First-principles data

Calculations on the transition state of the gas-phase oxidative addition MoHCp(CO)2 + H2O → MoH2Cp(OH)(CO)2 (reaction path with spin multiplicity 1) with ωB97X-D3(BJ) yield a O-H distance (breaking bond) of 1.49 Å, a O-H Mayer bond order (breaking bond) of 0.26, a Mo-O distance (forming bond) of 2.15 Å, a Mo-O Mayer bond order (forming bond) of 0.60, a Mo-H distance (forming bond) of 1.72 Å and a Mo-H Mayer bond order (forming bond) of 0.57.

Calculations on the abstraction reaction W(CH3)6 + O → W(CH2)(CH3)5 + OH in the gas phase with ωB97X-D3(BJ) yield a O-H distance (new bond in the second product) of 0.98 Å, a O-H Mayer bond order (new bond in the second product) of 0.99 and a Hirshfeld charge on the O in the second product of -0.17 e.